Computed values

La8CoAg2 (C2/m, No. 12) was studied in r²SCAN, where its stiffness matrix element C11 equals 42.3 GPa, its stiffness matrix element C12 equals 16.9 GPa, its stiffness matrix element C13 equals 22.9 GPa, its stiffness matrix element C22 equals 49.9 GPa, its stiffness matrix element C23 equals 25.7 GPa and its stiffness matrix element C33 equals 43.1 GPa.

Within r²SCAN, InVO4 (Cmcm) is found to have a stiffness matrix element C44 of 49.0 GPa, a stiffness matrix element C55 of 52.3 GPa and a stiffness matrix element C66 of 36.6 GPa.